Simulation summary

* amorphous InGaZnO4 (cooled at 270 K/ps), O atom (bonded to 3 In and 1 Ga; 2.91 Å from the defect) at an O vacancy holding one H (charge -1; as H on metal; the missing O was bonded to 2 In and 1 Ga; nearest metals Zn at 1.7 Å, In at 2.0 Å, In at 2.5 Å, Zn at 3.0 Å and Ga at 3.5 Å): LAK on r²SCAN geometries (remark: such values missed their lab check; a learned potential made the glass; it may ionize in a larger cell; metals trap two of the electrons, and in HSE06 such forms are almost never as stable as charge +1) ¹⁷O quadrupolar coupling constant C_Q 1.88 MHz